Relaxed structures from a DFT study of the etch step (*N)2TiF2 + HF(g) + H2O(g) → (*N)TiF3 + *NH + H2O(g) (HF breaking the Ti-N back bond, with H2O as the proton's relay; once the site has reacted with 1 HF; Ti in place of the reacting Si atom; the site also has a dative bond to *NH2) on β-Si3N4(0001) with 6.0 NH2 and 6.0 NH per nm²

They can include metastable forms and reference structures, such as a clean host or a free molecule. Learned potentials proposed many of the starting structures, and made any amorphous part.

A slab (F3H47N68OSi44Ti), relaxed in r2SCAN+rVV10 with the first 60 atoms held:
164
Lattice="13.1581 0 0 -6.5791 11.3953 0 0 0 25" pbc="T T F"
H 10.907 0.976 6
H 6.859 1.361 6
H 1.971 1.461 6
H 4.328 4.775 6
H 0.28 5.159 6
H 8.55 5.26 6
H -2.251 8.573 6
H 6.859 8.958 6
H 1.971 9.058 6
H 4.546 1.866 6.36
H -0.657 2.727 6.36
H 9.269 3.005 6.359
H -2.033 5.664 6.36
H 5.922 6.525 6.36
H 2.689 6.803 6.359
H 4.546 9.463 6.36
H -0.657 10.323 6.36
H -3.89 10.602 6.359
N 8.772 0 7.197
Si 10.487 0.212 7.197
Si 7.731 1.379 7.197
Si 1.52 2.207 7.197
N -0.203 2.392 7.197
N 4.609 2.426 7.197
N 8.752 2.779 7.197
N 2.193 3.798 7.197
Si 3.908 4.011 7.197
Si 1.152 5.177 7.197
Si 8.099 6.006 7.197
N -1.97 6.225 7.197
N 6.376 6.191 7.197
N 2.173 6.577 7.197
N -4.386 7.597 7.197
Si -2.672 7.809 7.197
Si 7.731 8.975 7.197
Si 1.52 9.804 7.197
N -0.203 9.989 7.197
N 4.609 10.023 7.197
N -4.406 10.375 7.197
N 4.386 0 8.649
N 10.985 1.02 8.649
N 1.97 1.372 8.649
N 6.783 1.406 8.649
Si 5.059 1.591 8.649
Si -1.152 2.42 8.649
Si 9.251 3.586 8.649
N -2.193 3.799 8.649
N 4.406 4.818 8.649
N 0.203 5.205 8.649
N 8.549 5.171 8.649
Si -1.52 5.389 8.649
Si 5.427 6.218 8.649
Si 2.672 7.384 8.649
N 4.386 7.597 8.649
N -2.173 8.617 8.649
N 1.97 8.969 8.649
N 6.782 9.003 8.649
Si 5.059 9.188 8.649
Si -1.152 10.017 8.649
Si -3.908 11.183 8.649
N 8.784 0.003 10.121
Si 10.502 0.202 10.109
Si 7.744 1.387 10.098
Si 1.512 2.204 10.123
N -0.221 2.402 10.108
N 4.616 2.413 10.091
N 8.752 2.8 10.097
N 2.194 3.791 10.138
Si 3.913 4.001 10.11
Si 1.159 5.18 10.106
Si 8.074 6.003 10.104
N -1.951 6.221 10.09
N 6.352 6.184 10.101
N 2.171 6.587 10.092
N 8.771 7.588 10.128
Si -2.666 7.8 10.104
Si 7.741 8.972 10.09
Si 1.514 9.806 10.105
N -0.212 9.981 10.091
N 4.628 10.017 10.095
N -4.382 10.358 10.078
N 1.939 1.319 11.548
N 6.81 1.41 11.55
Si 5.096 1.583 11.538
Si -1.213 2.44 11.524
Si -1.502 5.401 11.549
Si 2.668 7.407 11.545
Si 5.074 9.174 11.545
Si -3.87 11.173 11.512
N 11.011 0.994 11.585
Si 9.213 3.625 11.557
N 10.931 3.827 11.608
N 4.379 4.795 11.574
N 0.221 5.185 11.571
N 8.501 5.195 11.573
Si 5.394 6.194 11.562
N 4.385 7.596 11.602
N -2.177 8.595 11.563
N 1.958 8.979 11.557
N 6.806 9.029 11.555
Si -1.151 9.987 11.553
N -2.166 11.388 11.62
N 4.579 2.453 12.896
N 8.739 2.733 12.936
N -2.022 6.254 12.926
N 6.396 6.262 12.946
N 2.199 6.512 12.923
N -0.16 9.995 12.939
N 4.585 10.025 12.937
N -4.36 10.353 12.928
Si 10.468 0.177 13.04
Si 7.729 1.353 13.02
N -0.293 2.542 13.023
Si 1.174 5.158 13.036
Si 8.083 6.034 13.04
Si 7.775 8.993 12.972
Si 1.531 9.791 13.047
Si 3.878 3.997 13.06
Si -2.671 7.826 13.054
N 2.192 11.386 13.133
N -4.394 7.621 13.192
N 2.157 3.754 13.252
Ti 1.696 1.876 13.368
H -0.39 3.484 13.426
H -2.391 5.624 13.636
H -3.644 10.379 13.648
H -0.522 10.641 13.637
H 4.473 1.866 13.714
H -0.846 1.999 13.693
H 9.423 2.823 13.679
H 2.848 6.682 13.686
H 5.903 6.745 13.703
H 4.418 9.363 13.7
N 6.763 1.286 14.443
N 0.144 5.128 14.419
N 8.643 5.209 14.447
F 0.591 0.766 14.497
N 10.934 0.975 14.503
N 4.432 4.661 14.533
N -2.191 8.564 14.511
N 1.854 9.003 14.533
N 6.828 9.223 14.495
H 6.521 10.199 14.494
H 5.377 5.013 14.554
H -0.508 5.884 14.573
H 1.37 8.119 14.63
H -1.254 8.917 14.62
F 2.941 1.317 14.653
H 6.211 2.075 14.745
H 8.243 4.308 14.664
H 5.919 8.577 14.684
F 4.772 7.884 14.79
H 11.819 0.735 14.936
H 2.807 8.86 14.854
H 3.845 5.263 15.089
H -2.847 9.011 15.136
H 7.163 0.789 15.226
H 10.206 1.027 15.2
H 0.571 4.811 15.278
H 8.712 5.786 15.274
H 7.486 9.166 15.277
H -4.234 11.25 15.641
O -4.182 10.391 16.102
H -3.798 10.595 16.958

A slab (F2H44N68Si44Ti), relaxed in r2SCAN+rVV10 with the first 60 atoms held:
159
Lattice="13.1581 0 0 -6.5791 11.3953 0 0 0 25" pbc="T T F"
H 10.907 0.976 6
H 6.859 1.361 6
H 1.971 1.461 6
H 4.328 4.775 6
H 0.28 5.159 6
H 8.55 5.26 6
H -2.251 8.573 6
H 6.859 8.958 6
H 1.971 9.058 6
H 4.546 1.866 6.36
H -0.657 2.727 6.36
H 9.269 3.005 6.359
H -2.033 5.664 6.36
H 5.922 6.525 6.36
H 2.689 6.803 6.359
H 4.546 9.463 6.36
H -0.657 10.323 6.36
H -3.89 10.602 6.359
N 8.772 0 7.197
Si 10.487 0.212 7.197
Si 7.731 1.379 7.197
Si 1.52 2.207 7.197
N -0.203 2.392 7.197
N 4.609 2.426 7.197
N 8.752 2.779 7.197
N 2.193 3.798 7.197
Si 3.908 4.011 7.197
Si 1.152 5.177 7.197
Si 8.099 6.006 7.197
N -1.97 6.225 7.197
N 6.376 6.191 7.197
N 2.173 6.577 7.197
N -4.386 7.597 7.197
Si -2.672 7.809 7.197
Si 7.731 8.975 7.197
Si 1.52 9.804 7.197
N -0.203 9.989 7.197
N 4.609 10.023 7.197
N -4.406 10.375 7.197
N 4.386 0 8.649
N 10.985 1.02 8.649
N 1.97 1.372 8.649
N 6.783 1.406 8.649
Si 5.059 1.591 8.649
Si -1.152 2.42 8.649
Si 9.251 3.586 8.649
N -2.193 3.799 8.649
N 4.406 4.818 8.649
N 0.203 5.205 8.649
N 8.549 5.171 8.649
Si -1.52 5.389 8.649
Si 5.427 6.218 8.649
Si 2.672 7.384 8.649
N 4.386 7.597 8.649
N -2.173 8.617 8.649
N 1.97 8.969 8.649
N 6.782 9.003 8.649
Si 5.059 9.188 8.649
Si -1.152 10.017 8.649
Si -3.908 11.183 8.649
Si 10.499 0.2 10.107
Si 7.744 1.382 10.096
Si 1.511 2.201 10.129
N -0.222 2.402 10.107
N 4.62 2.417 10.091
N 8.752 2.794 10.092
N 2.193 3.791 10.138
Si 3.911 4 10.104
Si 1.159 5.181 10.105
Si 8.076 6.006 10.1
N -1.951 6.225 10.088
N 6.352 6.184 10.099
N 2.175 6.589 10.095
N 8.771 7.587 10.122
Si -2.669 7.802 10.099
Si 7.74 8.974 10.099
Si 1.512 9.801 10.106
N -0.213 9.983 10.09
N 4.626 10.012 10.1
N -4.38 10.359 10.081
N 2.203 11.392 10.123
N 6.811 1.404 11.547
Si 5.097 1.59 11.542
Si -1.218 2.443 11.518
Si 9.214 3.618 11.549
Si -1.507 5.404 11.547
Si -1.157 10.001 11.548
Si -3.883 11.172 11.527
N 4.405 0.003 11.628
N 10.99 1.008 11.577
N 1.938 1.323 11.553
N 10.927 3.831 11.604
N 4.376 4.806 11.563
N 0.214 5.182 11.565
N 8.507 5.188 11.562
Si 5.402 6.196 11.561
Si 2.668 7.399 11.558
N 4.389 7.595 11.643
N -2.183 8.61 11.551
N 1.956 8.971 11.56
N 6.812 9.012 11.56
Si 5.092 9.175 11.55
N 4.628 2.483 12.907
N 8.735 2.73 12.931
N 6.409 6.225 12.946
N -2.026 6.266 12.925
N 2.186 6.5 12.933
N -0.159 9.985 12.926
N 4.606 10.059 12.921
N -4.4 10.376 12.946
Si 10.463 0.191 13.036
Si 7.721 1.353 13.021
N -0.312 2.534 13.018
Si 3.868 4.002 13.027
Si 1.167 5.131 13.025
Si 8.105 6.033 13.022
Si -2.683 7.842 13.025
Si 7.737 9.003 13.032
Si 1.531 9.794 13.039
N 2.187 11.387 13.148
N 2.159 3.734 13.245
N -4.392 7.621 13.181
Ti 1.666 1.842 13.392
H -0.407 3.472 13.433
H -2.419 5.633 13.62
H 2.941 6.453 13.617
H 6.026 6.854 13.647
H 4.407 1.866 13.682
H -0.866 1.987 13.684
H 9.426 2.815 13.668
H -3.711 10.417 13.694
H -0.545 10.579 13.655
H 4.649 9.491 13.758
N 6.772 1.287 14.45
N 4.316 4.898 14.44
N 0.123 5.093 14.401
N 8.664 5.197 14.431
N -2.232 8.711 14.44
N 10.939 0.955 14.51
H -0.516 5.862 14.541
N 1.897 9.018 14.523
N 6.762 9.008 14.47
F 0.581 0.824 14.57
F 2.973 1.379 14.616
H 8.266 4.288 14.62
H 5.303 5.06 14.582
H 1.781 8.017 14.574
H -1.255 8.858 14.645
H 6.151 2.03 14.724
H 6.515 9.951 14.756
H 11.84 0.742 14.926
H 2.7 9.319 15.052
H 7.139 0.772 15.235
H 10.224 1.09 15.207
H 7.25 8.569 15.242
H 3.882 4.55 15.285
H 0.554 4.793 15.263
H 8.684 5.761 15.27
H -2.762 8.506 15.273

A slab (F2H44N68Si44Ti), relaxed in r2SCAN+rVV10 with the first 60 atoms held:
159
Lattice="13.1581 0 0 -6.5791 11.3953 0 0 0 25" pbc="T T F"
H 10.907 0.976 6
H 6.859 1.361 6
H 1.971 1.461 6
H 4.328 4.775 6
H 0.28 5.159 6
H 8.55 5.26 6
H -2.251 8.573 6
H 6.859 8.958 6
H 1.971 9.058 6
H 4.546 1.866 6.36
H -0.657 2.727 6.36
H 9.269 3.005 6.359
H -2.033 5.664 6.36
H 5.922 6.525 6.36
H 2.689 6.803 6.359
H 4.546 9.463 6.36
H -0.657 10.323 6.36
H -3.89 10.602 6.359
N 8.772 0 7.197
Si 10.487 0.212 7.197
Si 7.731 1.379 7.197
Si 1.52 2.207 7.197
N -0.203 2.392 7.197
N 4.609 2.426 7.197
N 8.752 2.779 7.197
N 2.193 3.798 7.197
Si 3.908 4.011 7.197
Si 1.152 5.177 7.197
Si 8.099 6.006 7.197
N -1.97 6.225 7.197
N 6.376 6.191 7.197
N 2.173 6.577 7.197
N -4.386 7.597 7.197
Si -2.672 7.809 7.197
Si 7.731 8.975 7.197
Si 1.52 9.804 7.197
N -0.203 9.989 7.197
N 4.609 10.023 7.197
N -4.406 10.375 7.197
N 4.386 0 8.649
N 10.985 1.02 8.649
N 1.97 1.372 8.649
N 6.783 1.406 8.649
Si 5.059 1.591 8.649
Si -1.152 2.42 8.649
Si 9.251 3.586 8.649
N -2.193 3.799 8.649
N 4.406 4.818 8.649
N 0.203 5.205 8.649
N 8.549 5.171 8.649
Si -1.52 5.389 8.649
Si 5.427 6.218 8.649
Si 2.672 7.384 8.649
N 4.386 7.597 8.649
N -2.173 8.617 8.649
N 1.97 8.969 8.649
N 6.782 9.003 8.649
Si 5.059 9.188 8.649
Si -1.152 10.017 8.649
Si -3.908 11.183 8.649
Si 10.502 0.198 10.108
Si 7.744 1.382 10.096
Si 1.512 2.199 10.13
N -0.221 2.402 10.105
N 4.62 2.418 10.09
N 8.753 2.793 10.092
N 2.193 3.791 10.139
Si 3.911 4.001 10.104
Si 1.158 5.179 10.105
Si 8.075 6.007 10.1
N -1.951 6.226 10.088
N 6.351 6.186 10.099
N 2.174 6.587 10.094
N 8.77 7.59 10.125
Si -2.67 7.803 10.1
Si 7.738 8.977 10.101
Si 1.51 9.802 10.103
N -0.213 9.986 10.092
N 4.625 10.011 10.097
N -4.379 10.359 10.083
N 2.204 11.392 10.129
N 6.809 1.406 11.547
Si 5.092 1.592 11.541
Si -1.214 2.443 11.517
Si 9.217 3.621 11.545
Si -1.507 5.405 11.547
Si -3.889 11.171 11.533
N 4.402 0.004 11.633
N 11.001 1.001 11.58
N 1.937 1.323 11.555
N 10.93 3.83 11.601
N 4.376 4.81 11.562
N 0.214 5.181 11.565
N 8.509 5.188 11.56
Si 5.403 6.199 11.563
Si 2.668 7.394 11.555
N 4.385 7.598 11.643
N -2.177 8.609 11.553
N 1.951 8.967 11.556
N 6.807 9.024 11.56
Si 5.087 9.178 11.555
Si -1.157 10.004 11.552
N 4.624 2.486 12.904
N 8.747 2.728 12.926
N 6.408 6.228 12.946
N -2.028 6.264 12.925
N 2.179 6.504 12.932
N -0.159 10 12.937
N 4.578 10.042 12.933
Si 10.462 0.192 13.037
Si 7.721 1.361 13.016
N -0.306 2.536 13.012
Si 3.87 4.009 13.028
Si 1.167 5.132 13.026
Si 8.104 6.035 13.02
Si -2.686 7.841 13.024
Si 7.726 9 13.036
Si 1.534 9.794 13.022
N -4.409 10.375 12.952
N 2.162 3.738 13.249
N -4.392 7.622 13.179
N 2.18 11.39 13.165
Ti 1.671 1.848 13.398
H -0.403 3.472 13.427
H -2.427 5.631 13.616
H 2.928 6.473 13.623
H 6.059 6.9 13.628
H -0.523 10.647 13.634
H 4.391 1.869 13.675
H -0.861 1.988 13.678
H 9.439 2.816 13.662
H 4.234 9.408 13.651
H -3.721 10.417 13.7
N 6.753 1.303 14.44
N 4.316 4.904 14.438
N 0.122 5.094 14.402
N 8.665 5.191 14.427
N -2.235 8.715 14.436
N 6.733 8.923 14.448
N 2.1 8.972 14.426
N 10.951 0.974 14.498
H -0.526 5.855 14.539
F 0.595 0.872 14.602
F 2.991 1.371 14.609
H 8.253 4.285 14.602
H 5.296 5.111 14.568
H 1.792 8.027 14.595
H -1.26 8.897 14.613
H 6.19 9.756 14.631
H 6.131 2.061 14.671
H 11.841 0.738 14.923
H 10.243 1.158 15.191
H 7.187 0.911 15.262
H 3.894 4.56 15.289
H 0.545 4.784 15.264
H 8.646 5.754 15.267
H -2.74 8.49 15.28
H 7.271 8.69 15.273
H 2.135 9.517 15.275

A slab (F3H47N68OSi44Ti), relaxed in r2SCAN+rVV10 with the first 60 atoms held:
164
Lattice="13.1581 0 0 -6.5791 11.3953 0 0 0 25" pbc="T T F"
H 10.907 0.976 6
H 6.859 1.361 6
H 1.971 1.461 6
H 4.328 4.775 6
H 0.28 5.159 6
H 8.55 5.26 6
H -2.251 8.573 6
H 6.859 8.958 6
H 1.971 9.058 6
H 4.546 1.866 6.36
H -0.657 2.727 6.36
H 9.269 3.005 6.359
H -2.033 5.664 6.36
H 5.922 6.525 6.36
H 2.689 6.803 6.359
H 4.546 9.463 6.36
H -0.657 10.323 6.36
H -3.89 10.602 6.359
N 8.772 0 7.197
Si 10.487 0.212 7.197
Si 7.731 1.379 7.197
Si 1.52 2.207 7.197
N -0.203 2.392 7.197
N 4.609 2.426 7.197
N 8.752 2.779 7.197
N 2.193 3.798 7.197
Si 3.908 4.011 7.197
Si 1.152 5.177 7.197
Si 8.099 6.006 7.197
N -1.97 6.225 7.197
N 6.376 6.191 7.197
N 2.173 6.577 7.197
N -4.386 7.597 7.197
Si -2.672 7.809 7.197
Si 7.731 8.975 7.197
Si 1.52 9.804 7.197
N -0.203 9.989 7.197
N 4.609 10.023 7.197
N -4.406 10.375 7.197
N 4.386 0 8.649
N 10.985 1.02 8.649
N 1.97 1.372 8.649
N 6.783 1.406 8.649
Si 5.059 1.591 8.649
Si -1.152 2.42 8.649
Si 9.251 3.586 8.649
N -2.193 3.799 8.649
N 4.406 4.818 8.649
N 0.203 5.205 8.649
N 8.549 5.171 8.649
Si -1.52 5.389 8.649
Si 5.427 6.218 8.649
Si 2.672 7.384 8.649
N 4.386 7.597 8.649
N -2.173 8.617 8.649
N 1.97 8.969 8.649
N 6.782 9.003 8.649
Si 5.059 9.188 8.649
Si -1.152 10.017 8.649
Si -3.908 11.183 8.649
Si 10.503 0.199 10.109
Si 7.745 1.381 10.096
Si 1.512 2.2 10.128
N -0.221 2.397 10.107
N 4.623 2.419 10.091
N 8.756 2.79 10.092
N 2.193 3.79 10.136
Si 3.911 4.003 10.109
Si 1.157 5.177 10.104
Si 8.076 6.007 10.101
N -1.95 6.225 10.089
N 6.351 6.19 10.104
N 2.17 6.587 10.092
N 8.769 7.593 10.122
Si -2.667 7.802 10.102
Si 7.74 8.978 10.091
Si 1.511 9.802 10.102
N -0.212 9.984 10.092
N 4.623 10.01 10.097
N -4.379 10.36 10.081
N 2.207 11.392 10.127
N 6.813 1.398 11.546
Si 5.1 1.596 11.542
Si -1.211 2.441 11.525
Si 9.219 3.623 11.545
Si -1.507 5.402 11.549
Si 5.071 9.169 11.547
Si -3.871 11.177 11.52
N 4.413 0.006 11.625
N 11.012 0.989 11.586
N 1.941 1.32 11.551
N 10.933 3.826 11.6
N 4.369 4.809 11.569
N 0.213 5.178 11.564
N 8.526 5.194 11.552
Si 5.404 6.193 11.574
Si 2.661 7.389 11.554
N 4.38 7.592 11.641
N -2.174 8.605 11.556
N 1.951 8.967 11.557
N 6.799 9.038 11.558
Si -1.155 9.999 11.553
N 4.633 2.487 12.908
N 8.741 2.726 12.917
N 6.419 6.211 12.939
N -2.018 6.259 12.931
N 2.173 6.506 12.933
N -0.17 9.986 12.947
N -4.36 10.36 12.937
Si 10.454 0.192 13.041
Si 7.721 1.362 13.018
N -0.305 2.533 13.024
Si 3.879 4.009 13.047
Si 1.165 5.129 13.026
Si 8.108 6.014 13.031
Si -2.674 7.834 13.034
Si 7.789 8.991 12.969
Si 1.521 9.79 13.021
N 4.555 10.013 12.951
N 2.162 3.735 13.239
N -4.39 7.613 13.152
N 2.176 11.383 13.158
Ti 1.678 1.849 13.388
H -0.405 3.47 13.44
H -2.428 5.627 13.62
H 2.931 6.461 13.615
H 4.043 9.381 13.574
H 4.426 1.873 13.69
H -0.862 1.98 13.687
H 9.345 2.92 13.706
H -3.635 10.348 13.654
H -0.542 10.617 13.654
H 6.024 6.583 13.805
H 5.95 9.744 14.175
N 6.763 1.306 14.447
N 0.126 5.083 14.404
N 8.705 5.194 14.423
N 2.119 8.973 14.415
F 0.593 0.781 14.531
N 10.959 0.952 14.503
N 4.27 4.892 14.466
N -2.296 8.702 14.466
N 6.791 9.212 14.456
F 2.973 1.374 14.612
H -0.53 5.835 14.552
H 1.83 8.022 14.585
H 6.169 2.082 14.697
H 8.206 4.354 14.684
H -1.332 8.868 14.71
H 5.186 5.201 14.755
H 11.844 0.706 14.931
H 6.493 8.278 14.979
H 7.32 9.802 15.096
H 10.258 1.177 15.19
H 8.771 5.813 15.23
H 7.196 0.895 15.26
H 3.695 4.685 15.269
H 0.547 4.764 15.265
H -2.854 8.419 15.266
H 2.157 9.515 15.266
F 6.232 7.075 15.597
H 7.662 7.26 16.249
O 8.61 7.44 16.501
H 8.632 7.375 17.458

A slab (F2H44N68Si44Ti), relaxed in r2SCAN+rVV10 with the first 60 atoms held:
159
Lattice="13.1581 0 0 -6.5791 11.3953 0 0 0 25" pbc="T T F"
H 10.907 0.976 6
H 6.859 1.361 6
H 1.971 1.461 6
H 4.328 4.775 6
H 0.28 5.159 6
H 8.55 5.26 6
H -2.251 8.573 6
H 6.859 8.958 6
H 1.971 9.058 6
H 4.546 1.866 6.36
H -0.657 2.727 6.36
H 9.269 3.005 6.359
H -2.033 5.664 6.36
H 5.922 6.525 6.36
H 2.689 6.803 6.359
H 4.546 9.463 6.36
H -0.657 10.323 6.36
H -3.89 10.602 6.359
N 8.772 0 7.197
Si 10.487 0.212 7.197
Si 7.731 1.379 7.197
Si 1.52 2.207 7.197
N -0.203 2.392 7.197
N 4.609 2.426 7.197
N 8.752 2.779 7.197
N 2.193 3.798 7.197
Si 3.908 4.011 7.197
Si 1.152 5.177 7.197
Si 8.099 6.006 7.197
N -1.97 6.225 7.197
N 6.376 6.191 7.197
N 2.173 6.577 7.197
N -4.386 7.597 7.197
Si -2.672 7.809 7.197
Si 7.731 8.975 7.197
Si 1.52 9.804 7.197
N -0.203 9.989 7.197
N 4.609 10.023 7.197
N -4.406 10.375 7.197
N 4.386 0 8.649
N 10.985 1.02 8.649
N 1.97 1.372 8.649
N 6.783 1.406 8.649
Si 5.059 1.591 8.649
Si -1.152 2.42 8.649
Si 9.251 3.586 8.649
N -2.193 3.799 8.649
N 4.406 4.818 8.649
N 0.203 5.205 8.649
N 8.549 5.171 8.649
Si -1.52 5.389 8.649
Si 5.427 6.218 8.649
Si 2.672 7.384 8.649
N 4.386 7.597 8.649
N -2.173 8.617 8.649
N 1.97 8.969 8.649
N 6.782 9.003 8.649
Si 5.059 9.188 8.649
Si -1.152 10.017 8.649
Si -3.908 11.183 8.649
Si 10.502 0.198 10.108
Si 7.744 1.382 10.096
Si 1.512 2.2 10.13
N -0.221 2.402 10.105
N 4.62 2.418 10.09
N 8.752 2.793 10.092
N 2.193 3.791 10.139
Si 3.911 4.002 10.104
Si 1.158 5.179 10.105
Si 8.075 6.007 10.1
N -1.95 6.226 10.088
N 6.351 6.185 10.099
N 2.173 6.588 10.094
N 8.77 7.589 10.125
Si -2.67 7.804 10.1
Si 7.738 8.977 10.101
Si 1.51 9.802 10.103
N -0.213 9.986 10.092
N 4.626 10.011 10.097
N -4.378 10.359 10.083
N 2.204 11.392 10.128
N 6.808 1.406 11.546
Si 5.093 1.592 11.541
Si -1.215 2.444 11.517
Si 9.217 3.621 11.546
Si -1.507 5.405 11.548
Si -3.888 11.171 11.532
N 4.403 0.004 11.633
N 10.999 1.002 11.58
N 1.937 1.323 11.555
N 10.929 3.831 11.602
N 4.374 4.811 11.562
N 0.214 5.182 11.565
N 8.508 5.189 11.56
Si 5.402 6.199 11.562
Si 2.668 7.394 11.555
N 4.386 7.598 11.644
N -2.179 8.609 11.552
N 1.951 8.967 11.556
N 6.807 9.023 11.56
Si 5.088 9.179 11.555
Si -1.157 10.003 11.552
N 4.626 2.487 12.904
N 8.745 2.728 12.927
N 6.408 6.226 12.946
N -2.027 6.266 12.926
N 2.179 6.504 12.931
N -0.158 9.998 12.937
N 4.581 10.046 12.933
Si 10.462 0.193 13.037
Si 7.72 1.36 13.016
N -0.307 2.536 13.012
Si 3.87 4.008 13.028
Si 1.167 5.132 13.026
Si 8.104 6.035 13.02
Si -2.688 7.842 13.024
Si 7.726 9 13.037
Si 1.535 9.794 13.022
N -4.409 10.376 12.952
N -4.393 7.622 13.179
N 2.181 11.39 13.165
N 2.161 3.737 13.251
Ti 1.671 1.847 13.397
H -0.404 3.473 13.427
H -2.425 5.633 13.618
H 2.927 6.475 13.624
H 6.051 6.89 13.631
H -0.523 10.643 13.634
H 4.392 1.869 13.675
H -0.862 1.99 13.678
H 9.438 2.814 13.662
H 4.248 9.412 13.656
H -3.719 10.416 13.699
N 6.751 1.3 14.439
N 4.317 4.902 14.439
N 0.122 5.094 14.402
N 8.666 5.19 14.427
N -2.239 8.717 14.436
N 2.101 8.972 14.426
N 10.946 0.98 14.498
H -0.525 5.856 14.54
N 6.737 8.932 14.451
F 0.593 0.874 14.604
F 2.99 1.367 14.607
H 8.258 4.283 14.602
H 5.298 5.102 14.571
H 1.789 8.028 14.598
H -1.265 8.9 14.619
H 6.223 9.781 14.646
H 6.13 2.058 14.671
H 11.838 0.746 14.923
H 10.235 1.15 15.192
H 7.187 0.908 15.26
H 3.892 4.559 15.29
H 0.544 4.781 15.264
H 8.651 5.752 15.267
H -2.751 8.5 15.278
H 7.261 8.667 15.275
H 2.144 9.518 15.273
